RPBE//rev-vdW-DF2 run on CH3CHCCCH2/RuSi(110) (CsCl-type, Ru/Si-terminated) (remark: the same calculation in rev-vdW-DF2 missed its lab check) finished: adsorption energy (negative if bound) = -1.00 eV, formation energy (against CH4(g) and H2(g)) = 6.79 eV
rev-vdW-DF2 run on bare W(110), ordered monolayer of the thiol C4H10S (R-SH → RS* + ½ H2, R = butyl), 4.72 molecules per nm², 1 per cell finished: number of gauche bonds in the tails = 0 per cell, mean number of bonds to the surface = 3 per molecule, mean bond length from the molecule's S to the surface's W = 2.50 Å
r²SCAN+rVV10 run on BF3 adsorbed on bare bixbyite-structured Y2O3(111), molecular adsorption, coverage 0.52 nm⁻² finished: net Bader charge on the adsorbate = -0.08 e, vacuum level shift on adsorption = 0.56 eV
rev-vdW-DF2 run on elementary step AlH(acac)* → AlH* + acac* over the Ni(111) slab, acac: acetylacetonate (remark: this method missed its lab check; only an estimate, as no saddle converged; further bonds break past the saddle) finished: activation barrier from the adsorbed reactant = 2.13 eV
DD-r²SCAN run on diamond (C), hydrogen in an interstitial position, total magnetization (μB): 0 for q = +1, 1 for q = 0 (remark: such values missed their lab check) finished: emission width at 0 K (electron capture at charge +1) = 0.82 eV, emission width at 0 K (hole capture at charge 0) = 0.16 eV
B2GP-PLYP-D3(BJ)//ωB97X-D3(BJ) run on gas-phase BCl⁺ production via e⁻ + BCl(AsH3) → BCl⁺ + AsH3 + 2e⁻ (remark: not checked against measurements; the neutral has a lower form) finished: thermochemical threshold energy at 0 K = 9.79 eV
HSE06 run on α-Si3N4 in P31c, interstitial As finished: distance from the As atom to its nearest neighbour, N (charge +3) = 1.97 Å, distance from the As atom to its nearest neighbour, N (charge +2) = 1.96 Å, distance from the As atom to its nearest neighbour, N (charge +1) = 1.99 Å, distance from the As atom to its nearest neighbour, N (charge 0) = 1.99 Å, distance from the As atom to its nearest neighbour, N (charge -1) = 2.02 Å, distance from the As atom to its nearest neighbour, Si (charge -2) = 2.54 Å
HSE06 on r²SCAN geometries run on amorphous In-Ga-Zn oxide (In:Ga:Zn = 4:1:1), O atom (bonded to 1 In and 2 Ga; 3.25 Å from the defect) at an O vacancy (charge +2; the missing O was bonded to 1 In, 1 Ga and 2 Zn; nearest metals In at 2.3 Å, Zn at 2.4 Å, Zn at 2.5 Å, Ga at 3.1 Å and Zn at 3.2 Å) (remark: such values missed their lab check; a learned potential made the glass; includes a lasting rearrangement of the glass) finished: quadrupole coupling C_Q of ¹⁷O = 5.27 MHz
r²SCAN+rVV10 run on hexafluorobutadiene adsorbed on amorphous InGaZnO4 with 6.9 OH per nm², coverage 0.86 per nm², intact (remark: electrons probably enter the slab's conduction band, so it's sensitive to the cell and method; a lower structure may have been missed; one small patch, and a learned potential made the glass; the surface is metastable, as it has a lower form; a bond of the surface opens) finished: nonlocal dispersion term of the adsorption energy = -0.46 eV
RPBE//rev-vdW-DF2 run on Ti(CH3)Cl3 surface species on C54-TiSi2(131) with Si and Ti in the outermost layer (axis lengths a < b < c) (remark: the same calculation in rev-vdW-DF2 missed its lab check; some starts fell apart, so it may be short-lived) finished: adsorption energy (negative if bound) = -1.48 eV, formation energy (against Ti(s), CH4(g), HCl(g) and H2(g)) = -4.30 eV
r²SCAN with semicore states run on amorphous In-Ga mixed oxide with a molar In-to-Ga ratio of 1:2, O atom (bonded to 3 Ga at 1.83 to 2.06 Å), quenched, defect-free, sample ID 2 (remark: such values missed their lab check; a learned potential made the glass) finished: quadrupole coupling C_Q of ¹⁷O = 5.13 MHz
transition-state theory on optB88-vdW//r²SCAN+rVV10 run on Si(100)-(2×1) with Cl-Si-Si-Cl surface dimers (one Cl per dimer atom), butanethiol adsorbed, 1.18 nm² periodic slab, gas held at 10 Pa (remark: not checked against measurements) finished: log10 of the equilibrium fractional coverage by the intact molecule, ignoring reactions (250 °C) = -8.6
RPBE//rev-vdW-DF2 run on Si2H6* → SiH3SiH2* + H* on Mo(110) precovered with 4.5 N(CH3)2/nm², surface cell area 1.12 nm² (remark: not checked against measurements; it may split as it lands; the layer rearranges into a higher form than its reference, and a lower one may exist; an adsorbed state may be short-lived) finished: reaction energy (each species adsorbed separately) = -1.01 eV
RPBE-D3//r²SCAN+rVV10 run on adsorbed MoO2Cl2 on clean GaN(10-10), molecular adsorption, coverage 1.01 nm⁻² (remark: not checked against measurements; partly dissociated, with a bond stretched by over 18%; at best metastable, as a reacted form is lower in r2SCAN+rVV10) finished: adsorption energy (negative if bound) = -2.70 eV
r²SCAN+rVV10 run on wurtzite Al0.75Sc0.25N doped with 8.33% La on the cation sites, (0001) film, εxx = εyy = -1%, single SQS cell (Al32Sc12La4N48) finished: density = 3.848 g/cm³, effective polar phonon frequency (perpendicular to c) = 558 cm-1, effective polar phonon frequency (along c) = 458 cm-1
r²SCAN+rVV10 run on α-cristobalite SiO2(101) surface with 4.9 single silanol groups per nm², band of the O-H stretch of weakly hydrogen-bonded OH bonded to Si (2 modes per cell) at the reacting site after the step O-H* + Si(nPr)Cl3 → O-SiCl3* + C3H8, cell area 1.6 nm² (remark: the product may have lower forms) finished: mean length of the stretching bonds = 0.964 Å, Cartesian force constant between the bond's two atoms (along the bond) = 48.6 eV/Å², hydrogen-bond length from H to Cl or O = 2.46 Å
ωB97M-V without VV10//ωB97X-D3(BJ) run on gaseous AlClBr, name: bromochloroaluminium finished: dipole moment = 1.64 D
r²SCAN+rVV10//rev-vdW-DF2 run on SiHCl3(a) → SiHCl2(a) + Cl(a) on the Cu(111) facet (remark: not checked against measurements) finished: reaction energy (each species adsorbed separately) = -0.94 eV
B2GP-PLYP-D3(BJ)//ωB97X-D3(BJ) run on gas-phase dissociative electron attachment e⁻ + Zr(MeCp)2Me(OMe) → Zr(MeCp)2(OMe)⁻ + CH3 (remark: not checked against measurements) finished: thermochemical threshold energy at 0 K = 2.37 eV
ωB97M-V/C-PCM//B3LYP-D4 with no outer waters and a literature proton hydration energy run on reaction [Ti(OH)4(H2O)2] + Cl⁻ + H⁺ ⇌ [TiCl(OH)3(H2O)2] + H2O in aqueous solution (remark: not checked against measurements, and ωB97M-V/SMD's mean absolute error on binding constants is 8.1 log units) finished: log10 of the equilibrium constant at 25 °C = 5.0
PBE0-D3(BJ) run on gas-phase reaction InH2(OMe) → InH2 + OMe finished: In-O distance to the leaving ligand in the reactant = 1.988 Å, total Wiberg-Mayer bond order to the leaving ligand = 0.80, relaxed force constant of the bond that breaks = 291 N/m, Bader charge on the leaving ligand in the reactant = -0.66 e, electronic dissociation energy to unrelaxed fragments = 336 kJ/mol
LDA run on o-HfO2 (Pca2₁, polar), (101) film biaxially strained by 0%, P reversal in 32 f.u., lowest path found, path unconstrained (remark: not checked against measurements) finished: switching barrier = 59.8 meV per formula unit
harmonic transition-state theory on RPBE//rev-vdW-DF2 run on the reaction CH3NC(CH3)(O)NCH3* → CH3NC(CH3)O* + CH3N* on Ir(111) finished: log10 of the forward rate constant in s⁻¹ (200 °C) = 10.5, log10 of the forward rate constant in s⁻¹ (300 °C) = 11.0, log10 of the forward rate constant in s⁻¹ (400 °C) = 11.4, log10 of the backward rate constant in s⁻¹ (300 °C, per site at unit coverages) = -6.8
r2SCAN run on sinoite (N2OSi2), aluminum atom occupying a silicon lattice site finished: Bader charge of the Al atom (defect charge -1) = 2.55 e